compound  space group  case  method  n(589 nm) with SOC (for ħω < direct Eg)  birefringence Δn at 589 nm for a photon energy below the direct gap with spin-orbit coupling included
Cs₂Mg₂Te₃  C2/m, no. 12  gap: HSE06, wavelength: 589, thickness: 500  r2SCAN with spin-orbit coupling, by independent particles and with the shift to HSE06's gap, at 589 nm  2.29  0.028